DFT results

crystal; space group; system; expt.; theory; remark; result
Fe7InN2; Fm-3m; Zn substituting for In, 1 in 4; -; DFT-PBEsol; -; ΔE_sub -0.73 eV
ordered In0.4Ga0.6As0.6Sb0.4; Cm; (010) slab, 8.5 Å film; -; DFT-HSE06; -; theoretical E_gap 1.50 eV
Sc4SnC2Se; P-6m2; neutral Se antisite on the Sn site (Se(Sn)), 32-atom cell, from the pure elements; -; r²SCAN+SOC; doubtful: it includes the strain energy of another functional's geometry; defect formation energy -0.93 eV
ordered AlP0.125As0.625Sb0.25; Pm; neutral As antisite on the Al site (As(Al)) (site 2 of 8), 48-atom cell, from the pure elements; -; PBEsol+D3(BJ); doubtful: it includes the strain energy of another functional's geometry; defect formation energy 2.07 eV
SnO2; P-3m1; 2D sheet, 2 layers; -; optB88-vdW; doubtful; directional harmonic mean hole mass ⟨1/mh*⟩⁻¹ 4.463 m₀
TaMnRh6; P4/mmm; -; -; r²SCAN+rVV10; -; "near-Fermi-level density of states (DOS, window half-width ≈ 0.4 eV) 0.896 states/eV per atom; DOS spin polarization near EF 14.31 %; largest local spin magnetic moment μ_spin 3.860 Bohr magnetons"
LaSbO4; C2/c; F-on-O substitution (F(O)) (4-fold site), 1 in 16; -; DFT-PBEsol; -; "total magnetic moment per cell 0.926 Bohr magnetons; largest local spin magnetic moment μ_spin 0.137 Bohr magnetons"
Hf5NbFe4; P4/mmm; (101) surface, 9.2 Å film; -; DFT-HSE06; doubtful; net spin moment 0.49 Bohr magnetons per atom
TiV2MoSi2; Pm; -; -; DFT-HSE06; -; average volume per atom 13.8 Å³/atom
ZrCu4Al8; Immm; neutral Al vacancy (V(Al)) (site 3 of 4), 26-atom cell, from the pure elements; -; DFT-r2SCAN; -; defect formation energy 0.32 eV
CaPdRhGe2; I-4m2; neutral Ge vacancy (V(Ge)), 25-atom cell; -; DFT-PBEsol; -; near-Fermi-level density of states (DOS, window half-width ≈ 0.4 eV) 0.516 states/eV per atom
CsCaMnCl6; C2; -; -; PBE0-1/3; doubtful; theoretical maximum gap around the Fermi energy 3.508 eV
Li5Sc3; Cmmm; -; -; HSE12s; -; "near-Fermi-level density of states (DOS, window half-width ≈ 0.4 eV) 0.925 states/eV per atom; G_VRH 7.85 GPa; aggregate Young's modulus Y (VRH) 21.59 GPa; Hill-averaged Poisson ratio 0.376; speed of sound (longitudinal, polycrystalline) 4.921 km s⁻¹; polycrystalline transverse sound velocity 2.196 km s⁻¹"
Y3ZrAs4; Cmmm; Zn-on-As substitution (Zn(As)) (next to 4 Y and 2 Zr), 1 in 16; -; DFT-HSE06; doubtful: the average over energy may be far from the value at the Fermi level itself, and can even change the other way; near-Fermi-level density of states (DOS, window half-width ≈ 0.4 eV) 0.219 states/eV per atom
Ag3In5Sn; Cm; neutral Ag-on-In antisite (site 3 of 5), 27-atom cell; -; DFT-r2SCAN; -; near-Fermi-level density of states (DOS, window half-width ≈ 0.4 eV) 0.377 states/eV per atom
B19 TiAu; Pmma; (100) surface, 13.8 Å film; -; DFT-r2SCAN; -; "near-Fermi-level density of states (DOS, window half-width ≈ 0.2 eV) 0.725 states/eV per atom; DOS spin polarization near EF 17.34 %; largest local spin magnetic moment μ_spin 1.179 Bohr magnetons"
Al3PAs2; I-4m2; -; -; MACE-MPA-0 (machine-learned potential); -; average volume per atom 22.4 Å³/atom
VPt3Zn2; -; (110) film, about 8 Å thick ({110} on the underlying tetragonal axes), with Pd for the outermost Pt; -; HSEsol; -; theoretical E_gap 0.00 eV
YPd2Ga; -; film with its surfaces parallel to the (100) planes, about 7 Å thick; -; HISS; -; electron work function 4.30 eV
Sr2ScBiO6; R-3; (11-20) surface, 5.8 Å film; -; DFT-PBEsol; -; CBM depth below vacuum 4.13 eV
Cu2As2O7; C2/c; neutral O vacancy (V(O)) (site 3 of 4), 44-atom cell; -; PBE0; not the ground state; "theoretical maximum gap around the Fermi energy 3.157 eV; theoretical E_gap (HOMO-LUMO) 3.157 eV; total magnetic moment per cell 8 Bohr magnetons; largest local spin magnetic moment μ_spin 0.806 Bohr magnetons"
Ti6Nb3Fe2Co; Cmmm; -; -; DFT-r2SCAN; doubtful; "polycrystalline transverse sound velocity 2.873 km s⁻¹; elastic Debye temperature θD 385.8 K"
Sn3ZnO4; Amm2; 2D sheet, 2 layers; -; BEEF-vdW; -; conduction-band effective mass 0.52 m₀
Y4SiAsS2; P2/m; -; -; TM; doubtful; near-Fermi-level density of states (DOS, window half-width ≈ 0.4 eV) 0.233 states/eV per atom
MnIr3Al2; P4/mmm; -; -; LAK; -; "near-Fermi-level density of states (DOS, window half-width ≈ 0.4 eV) 0.277 states/eV per atom; largest local spin magnetic moment μ_spin 3.963 Bohr magnetons"
Pu4BiSb3; Pm-3m; -; -; DFT (LDA); -; theoretical E_gap 0.00 eV
HfRuSb; F-43m; (110) surface, 4.4 Å film; -; DFT-PBEsol; -; electron work function 4.10 eV
Bi2S3O12; C2/c; -; Bi2S3O12 (phase not stated): formation enthalpy -2544.3 kJ/mol, or -1.5512 eV/atom (298 K); SevenNet-0 (machine-learned potential); -; heat of formation -1.42 eV/atom
CsSnBi; P63mc; (11-20) slab, 9.2 Å film; -; DFT-PBEsol; -; ionization energy 3.42 eV
Ti3Co2; P4/mmm; (110) slab, 8.3 Å film; -; DFT-r2SCAN; doubtful; electron work function 4.10 eV
ScV4Al8; I4/mmm; Si-on-Al substitution (Si(Al)) (10-fold site), 1 in 16; -; DFT-HSE06; -; ΔE_sub -0.39 eV
Cd3AsI3; Pm; -; -; DFT-HSE06; -; "theoretical maximum gap around the Fermi energy 1.786 eV; theoretical E_gap (HOMO-LUMO) 1.786 eV"